Simulation summary

VOCl<sub>3</sub>(g) + CH<sub>3</sub>CH(CH<sub>3</sub>)OH(g) → VO(CH<sub>3</sub>CH(CH<sub>3</sub>)O)Cl<sub>2</sub>(g) + HCl(g) | ωB97X-D3(BJ) | V-O distance (new bond in the first product) 1.71 Å | V-O Mayer bond order (new bond in the first product) 1.17 | Hirshfeld charge on the V in the first product 0.49 e | H-Cl distance (new bond in the second product) 1.28 Å | H-Cl Mayer bond order (new bond in the second product) 0.99